Within PET-OMAD-S (machine-learned potential), AlAuMg (Cmcm) is found to have an energy of formation of -0.44 eV per atom.

Within LDA, AgO2Pd (Pmna) is found to have an energy of formation of -0.55 eV per atom.

Within optB88-vdW, AlMgPd2 (Fm-3m) (remark: doubtful: it includes the strain energy of another functional's geometry) is found to have an energy of formation of -0.81 eV per atom.

MoP2 (C2/m) was studied in r2SCAN+D3(BJ), where its energy of formation equals -0.57 eV per atom.